With DFT-r2SCAN, we obtain for W (Im-3m) (tensile axis ∥ [210], all other σ_ij = 0) a true tensile stress at 1% strain of 4.26 GPa, a true tensile stress at 2.5% strain of 10.2 GPa, a true tensile stress at 5% strain of 18.9 GPa, a true tensile stress at 7.5% strain of 25.8 GPa, a true tensile stress at 10% strain of 30.4 GPa and a true tensile stress at 12.5% strain of 32.4 GPa. Calculations on a Zn atom (bonded to 3 O and 1 H; to 4 O without the defect; 2.14 Å from the defect) at an O vacancy holding one H (charge +1; as H on metal; the missing O was bonded to 1 Ga and 3 Zn; nearest metals Ga at 1.7 Å, Zn at 2.0 Å, Zn at 2.3 Å, Zn at 2.6 Å and Ga at 3.8 Å) in low-density amorphous InGaZnO4 (4.75 g/cm³) with HSE06 on r2SCAN geometries (remark: such values missed their lab check; a learned potential made the glass) yield a ⁶⁷Zn NMR quadrupolar coupling parameter C_Q of 44.4 MHz. Calculations on the gas-phase reaction SnCl → Sn + Cl with PBE0-D3(BJ) (remark: spin-orbit coupling is treated only roughly) yield an interatomic distance from tin to the chlorine atom of the leaving ligand in the reactant of 2.369 Å, a Σ(Wiberg-Mayer bond orders) to the leaving ligand of 1.02, a reciprocal of the compliance constant of the bond that breaks of 193 N/m, a net Bader charge on the leaving group in the reactant of -0.62 e and a D_e (frozen fragment geometries) of 386 kJ mol⁻¹. Calculations on the aqueous cleavage of the Ge-Ge bond of Ge(SiH3)2(OH)-GeH3 (a cluster model of SiGe) by HF2⁻ (3 further explicit waters, etchant at 1 mol/L, direct path with no adduct) with ωB97M-V/C-PCM//B3LYP-D4 (remark: this method missed its lab check) yield a Gibbs free energy of the reactant complex relative to the separated reactants at 25 °C of 30.3 kJ mol⁻¹, a free energy ΔG at 25 °C of the first activated complex, in which Ge-F forms as Ge-Ge breaks, taking the separated reactants as zero of 116.8 kJ mol⁻¹, a Gibbs energy of the first intermediate relative to the separated reactants (with the bond broken and a new group on the center, 25 °C) of 115.5 kJ/mol, a relative Gibbs energy of TS2 at 25 °C (forming Ge–F bond, 2 H transfers, separated reactants = 0) of 137.0 kJ mol⁻¹, a Gibbs free energy of the second intermediate (bond cleaved, new group on the central atom) relative to the separated reactants at 25 °C of 127.0 kJ mol⁻¹ and a ΔG of the product complex vs. separated reactants (25 °C) of 12.0 kJ mol⁻¹.